Computed values

When H at an interstitial site (H$_{\mathrm{i}}$) in zinc-blende ZnS [No. 216] (defect charge -1, point group C2v) is calculated with r2SCAN, the average H–Zn bond length (2 bonds of the defect H, 64-site supercell, single k-point) is 1.780 angstrom and the total spin moment m$_{spin}$ is 0 Bohr magnetons.